First-principles data

According to r2SCAN meta-GGA, AlRuBi2O6 in R-3m (fixed Bi2RuFeO6 cell) has an average nearest-neighbor distance ⟨dNN⟩ of 2.031 Å and an average distance from the Al site to its 6 nearest neighbors of 1.951 Å.